## diamond (C), divacancy (V2) (v_C–v_C), charge -1, spin 1/2, about Cs symmetry, nucleus: C with 4 C at 1.54 to 1.55 Å, 5.3 Å from the atom with the most spin, mean of 2 alike
hybrid DFT (HSE06) results
remark: may be spin-contaminated
¹³C Fermi contact term a: -27.8 MHz
¹³C anisotropic hyperfine parameter b (A∥ = a + 2b): -3.95 MHz
spin density integrated over the atom's Voronoi cell: -0.031 electrons
s-orbital spin population in the atom's PAW sphere: -0.004 electrons
PAW-sphere p spin population of the atom: -0.020 electrons